DFT results

According to SevenNet-l3i5 (machine-learned potential), cubic KTO (#221) (uniaxial [001] strain of -2.4%) has an energy relative to the unstrained cell of 9.801 meV/atom and a uniaxial stress, positive in tension of -10.27 GPa.
At the DSH level, hexagonal rubidium silver scandium sulfide RbAgSc2S4 (#187) shows a theoretical band gap of 3.4 eV.
At the DFT-PBEsol level, tetragonal cesium rubidium rhenium oxide CsRb2ReO4 (#82) (+2.4% biaxial strain parallel to (001), zero out-of-plane strain) shows a theoretical band gap of 1.9 eV.
At the DFT-PBEsol level, rhombohedral MgZn3STe3 (#160) (remark: without LO-TO splitting) shows a highest zone-center phonon frequency of 329 cm-1.
According to PET-MAD-S 1.6 (machine-learned potential), tetragonal potassium tetrafluorogallate (#123) has a formation energy of -3.0 eV/atom.
At the MS-PBEl level, tetragonal Ir-Cu-Al compound Ir2CuAl (#123) shows a density of states within about 0.2 eV of the Fermi level of 0.921 states/eV per atom and a mean Fermi velocity of 3.139 10⁵ m/s.
According to DFT-r2SCAN, tetragonal tungsten silicide W2Si (#140) has a resistivity from phonons at 300 K (in the basal plane) of 29.62 μΩ cm, a resistivity from phonons at 300 K (along c) of 15.46 μΩ cm, an electron-phonon coupling constant λ of 0.594 and an electrons' mean free path at 300 K of 4.481 nm.
At the r2SCAN+SOC level, orthorhombic W-Pt-Ru compound W2PtRu (#38) shows a density of states within about 0.2 eV of the Fermi level of 0.798 states/eV per atom.
According to DFT-PBEsol, In2SnTe2S3 (P1) (remark: doubtful) has a hole mass (harmonic mean over directions) of 0.461 m_e.
At the CAM-B3LYP level, trigonal Cd3Zn3S2Te4 (#156) shows a theoretical smallest direct gap of 3.385 eV, a shear modulus (Hill average) of 20.66 GPa, a Young's modulus (Hill average) of 54.46 GPa, an elastic constant C11 of 74.67 GPa, an elastic constant C12 of 38.26 GPa and an elastic constant C13 of 30.71 GPa.
At the SCAN level, hexagonal Y-Pd-In compound YPd2In (#194) (at a pressure of 9 GPa) shows a density of states within about 0.2 eV of the Fermi level of 0.549 states/eV per atom.
At the DFT-r2SCAN level, cubic Rh-Ir compound Rh3Ir (#221) (uniaxial [001] strain of +1.5%) shows a density of states within about 0.2 eV of the Fermi level of 1.234 states/eV per atom, a mean Fermi velocity of 5.230 10⁵ m/s, an energy relative to the unstrained cell of 3.482 meV/atom and a uniaxial stress, positive in tension of 5.367 GPa.
According to vdW-DF3-opt2, trigonal InAl2NAs2 (#156) ((0001) biaxial strain, ε = +3%) has a volume of 21 Å³/atom.
According to SOGGA, trigonal InGa3P3Sb (#156) (at a pressure of 1 GPa) has a volume of 23 Å³/atom.
According to DFT-PBEsol, tetragonal Ba-Mg-Cu compound BaMg2Cu2 (#139) (remark: without LO-TO splitting) has a highest zone-center phonon frequency of 249 cm-1.
According to SOGGA, Hf3Ti3Mo2WCu3 (Imm2) has a volume of 16 Å³/atom.
According to DFT-PBEsol, CdZn2S3 (Cc) has a mean electronic relative permittivity of 6.221 and a long-wavelength refractive index (mean over directions) of 2.494.
At the DFT-r2SCAN level, trigonal rubidium lithium cadmium sulfide RbLiCdS2 (#156) (keeping the CsLiCdS2 lattice) shows a mean distance to the nearest neighbour of 2.717 Å and a mean distance from the Rb site to its 18 nearest neighbours of 3.919 Å.
At the TASK level, cubic rubidium barium mercury arsenide RbBaHgAs (#216) shows a hole mass (harmonic mean over directions) of 0.416 m_e.
According to DFT-r2SCAN, rhombohedral gold lead arsenide AuPbAs (#160) (remark: without LO-TO splitting) has a highest zone-center phonon frequency of 255 cm-1.
At the BEEF-vdW level, orthorhombic Ta-Pt-Pd compound Ta2PtPd (#65) (+1.5% biaxial strain parallel to (001), zero out-of-plane strain) shows a theoretical band gap of 0.0 eV.
According to DFT-r2SCAN, cubic zinc yttrium oxide ZnY2O4 (#227) has a density of 5.133 g/cm³, a mean distance to the nearest neighbour of 2.141 Å, a lattice constant a of 9.264 Å and a mean distance from the Zn site to its 4 nearest neighbours of 2.089 Å.
At the DFT-HSE06 level, Ba4CdTe5 (I4/mmm) (remark: without LO-TO splitting) shows a highest zone-center phonon frequency of 159 cm-1.
At the rigid-ion Morse (force field) level, MgZnO2 (Pmmn) (+0.75% biaxial strain in the (100) plane) shows an energy relative to the unstrained cell of 1.159 meV/atom and a mean in-plane stress, positive in tension of 2.633 GPa.